Calculated properties

GaAs (gallium arsenide), Ir(i), charge +2, spin 1/2, about Cs symmetry, nucleus: As with 1 Ir at 2.44 Å and 3 Ga at 2.48 Å, 2.44 Å from the atom with the most spin by HSE06 => ⁷⁵As nuclear quadrupole coupling constant 17.4 MHz, quadrupole asymmetry parameter 0.84, Voronoi atomic spin population ρ 0.133 electrons, PAW-sphere s spin population of the atom 0.006 electrons, N_p↑ − N_p↓ in the atom's PAW sphere 0.060 electrons